First-principles data

Cs₂KOBr (P4/mmm) / PBEsol (remark: without LO-TO splitting) / top optical phonon 239 cm-1
In₃Al₂N₂Sb₃ (R3m) / HSE06 / calculated band gap 0.00 eV